First-principles data

diffusion of the interstitial C along the Σ3 (112)[1-10] symmetric tilt grain boundary in L12 Al3Sc; DFT (r2SCAN) (remark: not checked against measurements); ΔE_seg (reference: same defect in bulk Al3Sc, negative = segregation favored) -0.79 eV
diffusion of the interstitial B along the coincidence interface of Al3Sc(111) with Ti-terminated TiN(111), 1:4 supercell match, relative rotation 0°, with the strain (-3.4% and -3.4%) applied to TiN; DFT (r2SCAN) (remark: this method missed its lab check; an idealized interface); ΔE_seg (reference: same defect in bulk Al3Sc, negative = segregation favored) -0.46 eV